Simulation summary

Crystal  Space group  Functional  Net magnetic moment [μB per atom]
Mg2FeIrAs2  P-1  r2SCAN meta-GGA  0.0